{"compound": "beta-Mn-type Mo3Al2C", "system": "at the r2SCAN equilibrium geometry", "method": "LAK + Boltzmann transport with a constant mean free path", "remark": "not checked against measurements", "transverse Lorentz-force magnetoresistance Δρ/ρ (mean over three axes, B × MFP = 100 T nm) [%]": 4.0, "transverse Lorentz-force magnetoresistance Δρ/ρ (mean over three axes, B × MFP = 1000 T nm) [%]": 96, "longitudinal Lorentz-force magnetoresistance Δρ/ρ0 (three-axis mean, B × mean free path = 100 T nm) [%]": 2.0, "longitudinal Lorentz-force magnetoresistance Δρ/ρ0 (three-axis mean, B × mean free path = 1000 T nm) [%]": 29}
{"compound": "hexagonal Laves phase TaCr2", "system": "at the r2SCAN equilibrium geometry", "method": "r2SCAN with spin–orbit coupling + Boltzmann transport with a constant mean free path", "remark": "not checked against measurements", "transverse Lorentz-force magnetoresistance Δρ/ρ (mean over three axes, B × MFP = 100 T nm) [%]": 1.2, "transverse Lorentz-force magnetoresistance Δρ/ρ (mean over three axes, B × MFP = 1000 T nm) [%]": 30, "longitudinal Lorentz-force magnetoresistance Δρ/ρ0 (three-axis mean, B × mean free path = 100 T nm) [%]": 0.21, "longitudinal Lorentz-force magnetoresistance Δρ/ρ0 (three-axis mean, B × mean free path = 1000 T nm) [%]": 5.3}
{"compound": "antiperovskite Sc3InN", "space_group": "Pm-3m", "system": "at the r2SCAN equilibrium geometry", "method": "HSE06 + Boltzmann transport with a constant mean free path", "remark": "not checked against measurements", "transverse Lorentz-force magnetoresistance Δρ/ρ (mean over three axes, B × MFP = 100 T nm) [%]": 0.14, "transverse Lorentz-force magnetoresistance Δρ/ρ (mean over three axes, B × MFP = 1000 T nm) [%]": 8.9, "longitudinal Lorentz-force magnetoresistance Δρ/ρ0 (three-axis mean, B × mean free path = 100 T nm) [%]": 0.019, "longitudinal Lorentz-force magnetoresistance Δρ/ρ0 (three-axis mean, B × mean free path = 1000 T nm) [%]": 0.76}
{"compound": "LuPtAs", "space_group": "P6_3/mmc", "system": "at the r2SCAN equilibrium geometry", "method": "LAK + Boltzmann transport with a constant mean free path", "remark": "not checked against measurements", "transverse Lorentz-force magnetoresistance Δρ/ρ (mean over three axes, B × MFP = 100 T nm) [%]": 0.58, "transverse Lorentz-force magnetoresistance Δρ/ρ (mean over three axes, B × MFP = 1000 T nm) [%]": 21, "longitudinal Lorentz-force magnetoresistance Δρ/ρ0 (three-axis mean, B × mean free path = 100 T nm) [%]": 0.20, "longitudinal Lorentz-force magnetoresistance Δρ/ρ0 (three-axis mean, B × mean free path = 1000 T nm) [%]": 5.2}
{"compound": "LiRh3", "space_group": "Imm2", "system": "DFT-r2SCAN optimised structure, a0 < c0 < b0", "method": "LAK + Boltzmann transport with a constant mean free path", "remark": "not checked against measurements", "transverse Lorentz-force magnetoresistance Δρ/ρ (mean over three axes, B × MFP = 100 T nm) [%]": 1.0, "transverse Lorentz-force magnetoresistance Δρ/ρ (mean over three axes, B × MFP = 1000 T nm) [%]": 32, "longitudinal Lorentz-force magnetoresistance Δρ/ρ0 (three-axis mean, B × mean free path = 100 T nm) [%]": 0.20, "longitudinal Lorentz-force magnetoresistance Δρ/ρ0 (three-axis mean, B × mean free path = 1000 T nm) [%]": 5.9}
{"compound": "Hf4CuP", "space_group": "P4/mcc", "system": "at the r2SCAN equilibrium geometry", "method": "PBEsol + Boltzmann transport with a constant mean free path", "remark": "not checked against measurements", "transverse Lorentz-force magnetoresistance Δρ/ρ (mean over three axes, B × MFP = 100 T nm) [%]": 5.5, "transverse Lorentz-force magnetoresistance Δρ/ρ (mean over three axes, B × MFP = 1000 T nm) [%]": 110, "longitudinal Lorentz-force magnetoresistance Δρ/ρ0 (three-axis mean, B × mean free path = 100 T nm) [%]": 2.8, "longitudinal Lorentz-force magnetoresistance Δρ/ρ0 (three-axis mean, B × mean free path = 1000 T nm) [%]": 33}
{"compound": "C40 TaSi2", "system": "at the r2SCAN equilibrium geometry", "method": "LAK + Boltzmann transport with a constant mean free path", "remark": "not checked against measurements", "transverse Lorentz-force magnetoresistance Δρ/ρ (mean over three axes, B × MFP = 100 T nm) [%]": 0.69, "transverse Lorentz-force magnetoresistance Δρ/ρ (mean over three axes, B × MFP = 1000 T nm) [%]": 26, "longitudinal Lorentz-force magnetoresistance Δρ/ρ0 (three-axis mean, B × mean free path = 100 T nm) [%]": 0.48, "longitudinal Lorentz-force magnetoresistance Δρ/ρ0 (three-axis mean, B × mean free path = 1000 T nm) [%]": 17}
{"compound": "Sc5Si3", "space_group": "P6_3/mcm", "system": "at the r2SCAN equilibrium geometry", "method": "PBEsol + Boltzmann transport with a constant mean free path", "remark": "not checked against measurements", "transverse Lorentz-force magnetoresistance Δρ/ρ (mean over three axes, B × MFP = 100 T nm) [%]": 2.9, "transverse Lorentz-force magnetoresistance Δρ/ρ (mean over three axes, B × MFP = 1000 T nm) [%]": 54, "longitudinal Lorentz-force magnetoresistance Δρ/ρ0 (three-axis mean, B × mean free path = 100 T nm) [%]": 1.2, "longitudinal Lorentz-force magnetoresistance Δρ/ρ0 (three-axis mean, B × mean free path = 1000 T nm) [%]": 17}